Task: estimate the ωB97M-V//PBE0-D3(BJ) result for the gas-phase reaction Rh(acac)3 → Rh(acac)2(CH3) + CH3C(O)CHCO (acac: acetylacetonate) (remark: this method missed its lab check on main-group barriers; a bond opens before this saddle, over an unknown barrier).
Answer: enthalpy of activation at 298 K for a single step 242.2 kJ/mol

Q: What does CCSD(T)//PBE0-D3(BJ) give for the gas-phase reaction AsEt3 + H2O → AsEt2(OH) + C2H6 (remark: not checked against measurements; the barrier from the reactants' complex may be much higher)?
A: The ΔH‡ (298 K), one step, relative to separated reactants is 271.5 kJ/mol.

Q: What does ωB97M-V//ωB97X-D3(BJ) give for the gas-phase ligand exchange TaCl5 + SiH(CH3)3 → TaHCl4 + SiCl(CH3)3 (remark: not checked against measurements)?
A: The activation enthalpy ΔH‡ at 298 K for the singlet pathway from isolated reactants is 43.2 kJ/mol.

Q: What does r2SCAN-D4//PBE0-D3(BJ) give for the gas-phase reaction Ta(NEt2)5 + HF → TaF(NEt2)4 + HNEt2 (remark: not checked against measurements; the barrier from the reactants' complex may be much higher)?
A: The ΔH‡ (298 K), one step, relative to separated reactants is -6.8 kJ/mol.

Task: estimate the PBE0-D3(BJ) result for the gas-phase reaction SiH3OCH(CH2N(CH3)2)(CH3) → Hdmap + SiH2 (Hdmap: 1-dimethylamino-2-propanol) (remark: the same calculation in ωB97M-V missed its lab check on main-group barriers; the saddle lies below the separated products).
Answer: enthalpy of activation at 298 K for a single step 251.4 kJ/mol and Eyring activation entropy at 298 K and 1 bar (single step) -17 J/(mol K)

Q: What does ωB97M-V//PBE0-D3(BJ) give for the gas-phase reaction GeCl3(NHiPr) → GeHCl3 + HN=CMe2 (remark: not checked against measurements)?
A: The ΔH‡ (298 K), one step is 262.9 kJ/mol, the activation Gibbs energy ΔG‡ at 298 K and 1 bar for a single step is 265 kJ/mol, the activation Gibbs energy ΔG‡ at 500 K and 1 bar for a single step is 267 kJ/mol and the activation Gibbs energy ΔG‡ at 700 K and 1 bar for a single step is 268 kJ/mol.

Q: What does PW6B95-D3(BJ)//ωB97X-D3(BJ) give for the vapor-phase oxidative addition (OA) step RhCl(PF3)2 + NH3 → RhH(NH2)Cl(PF3)2 (remark: the same calculation in ωB97M-V missed its lab check on activation energies)?
A: The activation enthalpy ΔH‡ at 298 K for the singlet pathway from isolated reactants is 55.7 kJ/mol.

Q: What does ωB97M-V//PBE0-D3(BJ) give for the gas-phase reaction Ge(NiPr2)4 → Ge(NHiPr)(NiPr2)3 + propene (remark: not checked against measurements)?
A: The ΔH‡ (298 K), one step is 262.6 kJ/mol, the activation Gibbs energy ΔG‡ at 298 K and 1 bar for a single step is 266 kJ/mol, the activation Gibbs energy ΔG‡ at 500 K and 1 bar for a single step is 268 kJ/mol and the activation Gibbs energy ΔG‡ at 700 K and 1 bar for a single step is 270 kJ/mol.

Q: What does PBE0-D3(BJ) give for the gas-phase reaction AlH(N(CH3)2)2 → AlH2(N(CH3)2) + CH3NCH2 (remark: the same calculation in ωB97M-V missed its lab check on main-group barriers; the saddle lies below the separated products)?
A: The enthalpy of activation at 298 K for a single step is 171.6 kJ/mol and the Eyring activation entropy at 298 K and 1 bar (single step) is 4 J/(mol K).

Q: What does ωB97M-V//ωB97X-D3(BJ) give for the gas-phase silylation reaction TaBr5 + SiH2Cl2 → Ta(SiHCl2)Br4 + HBr (remark: not checked against measurements)?
A: The activation enthalpy ΔH‡ at 298 K for the singlet pathway from isolated reactants is 138.8 kJ/mol.

Task: estimate the CCSD(T)//ωB97X-D3(BJ) result for the gas-phase ligand exchange SnCl4 + SiH2Cl2 → SnHCl3 + SiHCl3 (remark: not checked against measurements; its basis overbinds saddles with such heavy atoms, so the barrier is probably too low).
Answer: activation enthalpy ΔH‡ at 298 K for the singlet pathway from isolated reactants 134.5 kJ/mol

Q: What does CCSD(T)//PBE0-D3(BJ) give for the gas-phase reaction BiH2(NEt2) → BiH2(NHEt) + C2H4 (remark: not checked against measurements)?
A: The ΔH‡ (298 K), one step is 239.6 kJ/mol.

Task: estimate the ωB97M-V//PBE0-D3(BJ) result for the gas-phase reaction Si(vinyl)(NMe2)3 → SiH(NMe2)3 + C2H2 (remark: not checked against measurements).
Answer: ΔH‡ (298 K), one step 365.1 kJ/mol, activation Gibbs energy ΔG‡ at 298 K and 1 bar for a single step 363 kJ/mol, activation Gibbs energy ΔG‡ at 500 K and 1 bar for a single step 362 kJ/mol and activation Gibbs energy ΔG‡ at 700 K and 1 bar for a single step 361 kJ/mol

Task: estimate the ωB97M(2)//PBE0-D3(BJ) result for the gas-phase reaction AlH(CH3)F → AlF + CH4 (remark: the same calculation in ωB97M-V missed its lab check on main-group barriers).
Answer: enthalpy of activation at 298 K for a single step 362.8 kJ/mol

Q: What does ωB97M-V//PBE0-D3(BJ) give for the gas-phase reaction Zr(NEt2)4 + H2S → Zr(NEt2)3(SH) + HNEt2 (remark: not checked against measurements; the barrier from the reactants' complex may be much higher)?
A: The ΔH‡ (298 K), one step, relative to separated reactants is 4.9 kJ/mol, the Δ‡G (one step, 298 K, 1 bar, from separated reactants) is 56 kJ/mol, the Δ‡G (one step, 500 K, 1 bar, from separated reactants) is 91 kJ/mol and the Δ‡G (one step, 700 K, 1 bar, from separated reactants) is 126 kJ/mol.

Task: estimate the optB88-vdW//PBE0-D3(BJ) result for the gas-phase reaction Al(N(CH3)2)2(CH3O) → AlH(N(CH3)2)2 + HCHO (remark: the same calculation in ωB97M-V missed its lab check on main-group barriers; the saddle lies below the separated products).
Answer: enthalpy of activation at 298 K for a single step 187.2 kJ/mol